[DFT (r2SCAN)] Ga2AlN3 (space group P3m1): theoretical density = 5.202 g cm⁻³, nearest-neighbor distance averaged over all atoms = 1.917 Å, lattice parameter a = 3.153 Å, cell parameter along the c axis = 7.727 Å, avg. NN distance at the N site (4 neighbors) = 1.932 Å
[PBE+D3(BJ)] Al4Te2SeS (space group P3m1): theoretical density = 3.715 g cm⁻³, nearest-neighbor distance averaged over all atoms = 2.519 Å, lattice parameter a = 3.856 Å, cell parameter along the c axis = 16.46 Å, avg. NN distance at the Al site (4 neighbors) = 2.541 Å
[DFT (PBE)] CuAu-ordered Ga2PAs: m_h* (harmonic average over directions) = 0.151 m₀
[DFT (PBEsol)] InSc2YN4 (space group I-4m2): calculated band gap E_g = 0.7 eV